DFT results

We ran HSE06 + spin-orbit coupling on Zr2Al4C5 in No. 166 and found that its thermopower of the undoped material at room temperature assuming DOS-proportional scattering is -41 μV K⁻¹, its thermopower of the undoped material at 600 K assuming DOS-proportional scattering is -62 μV K⁻¹ and its thermopower of the undoped material at 900 K assuming DOS-proportional scattering is -72 μV K⁻¹.